First-principles data

Ni (space group Fm-3m), S_{i}, 1 bar S2 atmosphere, ferromagnetic host, assuming solid solution only with no compound formed by RPBE (remark: not checked against measurements) → log10 of the solubility in S atoms per host atom (100 °C) -24.8, log10 of the solubility in S atoms per host atom (400 °C) -16.1, log10 of the solubility in S atoms per host atom (800 °C) -12.0
Pt (space group Fm-3m), S bound to a monovacancy, vacancies in thermal equilibrium, H2S and H2 partial pressures of 1 bar each, neglecting compound formation by r²SCAN+rVV10 on rescaled r²SCAN geometries (remark: not checked against measurements; run without spin, though r2SCAN would give the crystal moments) → log10 of the solubility in S atoms per host atom (100 °C) -17.6, log10 of the solubility in S atoms per host atom (400 °C) -10.4, log10 of the solubility in S atoms per host atom (800 °C) -7.0
Si2Ti (space group Cmcm), S_{i}, at 1 bar S2, assuming no compound formation by PBEsol on rescaled r²SCAN geometries (remark: not checked against measurements) → log10 of the solubility in S atoms per host atom (100 °C) -56.6, log10 of the solubility in S atoms per host atom (400 °C) -33.6, log10 of the solubility in S atoms per host atom (800 °C) -22.9